We ran r2SCAN+rVV10 on the band of the Si-O stretch of OH bonded to Si (the lower in wavenumber of 2 such; one mode per cell) at the reacting site after the step O-H* + Mo(NtBu)2(NMe2)2 → O-Mo(NtBu)2(NMe2)* + HNMe2 on α-cristobalite SiO2(101) with 4.9 single silanols per nm² (1.6 nm² cell) (remark: the product may have lower forms) and found that its average length of the bonds undergoing the stretching vibration is 1.633 Å and its bond-parallel Cartesian force constant k_∥ between the two bonded atoms is 25.5 eV/Å².
We ran rev-vdW-DF2 on the band of the antisymmetric C-H stretch of CH3 bonded to N (the 3rd highest in wavenumber of 3 such; 2 modes per cell) at the reacting site after the step SiMe2(NMe2)2 → SiMe2(NMe2)* + NMe2* on clean (-111) surface of HfO2 in the monoclinic phase (computational cell 1.3 nm² in area) (remark: the product may have lower forms) and found that its average length of the bonds undergoing the stretching vibration is 1.114 Å.
When the band of the antisymmetric C-H stretch of CH3 bonded to Si (2 modes per cell) at the reacting site after the step SiH3CH3(g) → SiH2CH3* + H* (at two bonded surface atoms (bare Ge and bare Ge)) on otherwise hydrogen-covered silicon (110) face (computational cell 1.3 nm² in area) is calculated with r2SCAN+rVV10 (remark: the product may have lower forms), the average length of the bonds undergoing the stretching vibration is 1.094 Å and the bond-parallel Cartesian force constant k_∥ between the two bonded atoms is 30.3 eV/Å².
When the band of the La-O stretch of O bonded to La and Mo (mixed with the antisymmetric La-O stretch of O bonded to three La and Mo; the lower in wavenumber of 2 such; 2 modes per cell) at the reacting site after the step MoO2Cl2 → MoO2Cl* + Cl* on bare hexagonal La2O3(0001) (1.2 nm² cell) is calculated with r2SCAN+rVV10 (remark: the product may have lower forms), the average length of the bonds undergoing the stretching vibration is 2.432 Å, the bond-parallel Cartesian force constant k_∥ between the two bonded atoms is 3.0 eV/Å² and the relative weight of the specified vibration in the band is 75 %.
When the band of the antisymmetric W-F stretch of F bonded to Ru and W (the lower in wavenumber of 2 such; one mode per cell) at the reacting site after the step WF6 → WF5* + F* on clean Ru(0001) (computational cell 1.0 nm² in area) is calculated with r2SCAN+rVV10 (remark: the product may have lower forms), the average length of the bonds undergoing the stretching vibration is 2.016 Å and the bond-parallel Cartesian force constant k_∥ between the two bonded atoms is 8.3 eV/Å².
When the band of the N-C stretch of CH3 bonded to N (mixed with the N-C stretch of CH2 bonded to C and N; C-C stretch of CH3 bonded to C; the higher in wavenumber of 2 such; 2 modes per cell) at the reacting site after the step Ge-H* + Hf(NEtMe)4 → Ge-Hf(NEtMe)3* + HNEtMe on 2×1-reconstructed (100) face of germanium with one hydrogen atom chemisorbed on every dimer atom (computational cell 1.3 nm² in area) is calculated with rev-vdW-DF2 (remark: the product may have lower forms), the average length of the bonds undergoing the stretching vibration is 1.457 Å.
When the band of the symmetric N-H stretch of weakly hydrogen-bonded NH2 bonded to Si (one mode per cell) at the reacting site after the step N-H* + Hf(NMe2)4 → N-Hf(NMe2)3* + HNMe2 on β-Si3N4(10-10) with 4.5 NH2 and 4.5 NH per nm² (1.3 nm² cell) is calculated with r2SCAN+rVV10 (remark: the product may have lower forms), the average length of the bonds undergoing the stretching vibration is 1.017 Å, the bond-parallel Cartesian force constant k_∥ between the two bonded atoms is 39.6 eV/Å² and the H-bond length d(H···N) is 2.22 Å.
We ran r2SCAN+rVV10 on the band of the O-H stretch of hydrogen-bonded OH bonded to three Al (the 2nd highest in wavenumber of 3 such; one mode per cell) at the reacting site after the step O-H* + SiMe3(NMe2) → O-SiMe3* + HNMe2 on α-Al2O3(1-102) (hydroxylated, terminal OH: 4.1 nm⁻², bridging OH: 4.1 nm⁻²) (computational cell 1.2 nm² in area) (remark: the product may have lower forms) and found that its average length of the bonds undergoing the stretching vibration is 1.009 Å, its bond-parallel Cartesian force constant k_∥ between the two bonded atoms is 30.2 eV/Å² and its H-bond length d(H···O) is 1.68 Å.